{"formula": "La-Co compound LaCo2", "sg": "R3m, no. 160", "xc": "DFT (r2SCAN)", "shear modulus [GPa]": 30.4, "Young's modulus [GPa]": 80.6, "Poisson ratio": 0.33, "density [g/cm³]": 8.48, "hydrostatic bulk modulus [GPa]": 75.9, "universal anisotropy index": 0.55}
{"formula": "zirconium vanadium palladium nitride (Zr2VPdN)", "sg": "P4/mmm, no. 123", "xc": "DFT (r2SCAN)", "shear modulus [GPa]": 90.7, "Young's modulus [GPa]": 232, "Poisson ratio": 0.28, "density [g/cm³]": 7.48, "hydrostatic bulk modulus [GPa]": 175, "universal anisotropy index": 0.43}
{"formula": "ordered CuIn0.5Al0.5SeS", "sg": "C2, no. 5", "xc": "DFT (r2SCAN)", "shear modulus [GPa]": 29.0, "Young's modulus [GPa]": 76.7, "Poisson ratio": 0.32, "density [g/cm³]": 4.78, "hydrostatic bulk modulus [GPa]": 72.7, "universal anisotropy index": 0.82}
{"formula": "CeSbTe", "sg": "P4/nmm, no. 129", "xc": "r2SCAN+rVV10", "shear modulus [GPa]": 37.6, "Young's modulus [GPa]": 93.1, "Poisson ratio": 0.24, "density [g/cm³]": 7.22, "hydrostatic bulk modulus [GPa]": 58.7, "universal anisotropy index": 0.50}